DFT results

r2SCAN predicts that Y2CoSi3 [P6/mmm] has an Im ε$_{inter}$ at ħω = 0.5 eV of 47, an Im ε$_{inter}$ at ħω = 0.75 eV of 35, an Im ε$_{inter}$ at ħω = 1 eV of 23, an Im ε$_{inter}$ at ħω = 1.25 eV of 16, an Im ε$_{inter}$ at ħω = 1.5 eV of 17 and an Im ε$_{inter}$ at ħω = 2 eV of 14. r2SCAN predicts that AsPt$_{3}$Sr [I4mm, No. 107] has an Im ε$_{inter}$ at ħω = 0.5 eV of 65, an Im ε$_{inter}$ at ħω = 0.75 eV of 31, an Im ε$_{inter}$ at ħω = 1 eV of 28, an Im ε$_{inter}$ at ħω = 1.25 eV of 30, an Im ε$_{inter}$ at ħω = 1.5 eV of 27 and an Im ε$_{inter}$ at ħω = 2 eV of 17. r2SCAN predicts that MoZr$_{2}$ [Cmcm, No. 63] has an Im ε$_{inter}$ at ħω = 3 eV of 18 and an Im ε$_{inter}$ at ħω = 5 eV of 11. r2SCAN predicts that Ge$_{4}$IrNi$_{3}$ [Pm, No. 6] has an Im ε$_{inter}$ at ħω = 3 eV of 15 and an Im ε$_{inter}$ at ħω = 5 eV of 14. r2SCAN predicts that Gd2Ir2Cu [Immm] has an Im ε$_{inter}$ at ħω = 0.5 eV of 54, an Im ε$_{inter}$ at ħω = 0.75 eV of 40, an Im ε$_{inter}$ at ħω = 1 eV of 34, an Im ε$_{inter}$ at ħω = 1.25 eV of 21, an Im ε$_{inter}$ at ħω = 1.5 eV of 19 and an Im ε$_{inter}$ at ħω = 2 eV of 17. r2SCAN predicts that AgGePd$_{5}$ [P4/mmm, No. 123] has an Im ε$_{inter}$ at ħω = 3 eV of 12 and an Im ε$_{inter}$ at ħω = 5 eV of 5.1. r2SCAN gives Al$_{3}$Ge$_{2}$RhSc$_{3}$ [P$\bar{6}$2m, No. 189] an Im ε$_{inter}$ at ħω = 3 eV of 16 and an Im ε$_{inter}$ at ħω = 5 eV of 10. r2SCAN predicts that LaCu3Si [I4mm] has an Im ε$_{inter}$ at ħω = 3 eV of 8.7 and an Im ε$_{inter}$ at ħω = 5 eV of 8.8.